Crystal, Symmetry, Theory, Result
tetragonal CuRh₂MgB, "P4/mmm, tetragonal", r2SCAN meta-GGA, "electrons per atom (filled shells, Rh 4d) 8.5; band centre from the Fermi level (filled shells, Rh 4d) -2.43 eV; electrons per atom (filled shells, Cu 3d) 9.7; band centre from the Fermi level (filled shells, Cu 3d) -3.39 eV; electrons per atom (filled shells, B 2p) 2.6; band centre from the Fermi level (filled shells, B 2p) -4.61 eV"
monoclinic Hf₆P₂S, "C2/m, monoclinic", r2SCAN meta-GGA, "electrons per atom (filled shells, Hf 5d) 3.2; band centre from the Fermi level (filled shells, Hf 5d) -2.32 eV; electrons per atom (filled shells, P 3p) 3.7; band centre from the Fermi level (filled shells, P 3p) -4.40 eV; electrons per atom (filled shells, S 3p) 4.3; band centre from the Fermi level (filled shells, S 3p) -6.42 eV"